First-principles data

compound & system & functional & remark & quadrupole coupling C_Q of ¹⁷O [MHz] \\
\hline
InGaZnO$_{4}$ in a low-density amorphous state at 5.53 g/cm³ & O atom (bonded to 2 Ga and 1 Zn; 3.41 Å from the defect) at an O vacancy holding one H (charge -1; as H on metal; the missing O was bonded to 1 In, 2 Ga and 1 Zn; nearest metals Ga at 1.8 Å, In at 2.5 Å, Ga at 2.5 Å, Zn at 2.7 Å and Zn at 2.9 Å) & LAK on r2SCAN geometries & such values missed their lab check; a learned potential made the glass; it may ionize in a larger cell; metals trap two of the electrons, and in HSE06 such forms are almost never as stable as charge +1; includes a lasting rearrangement of the glass & 4.69 \\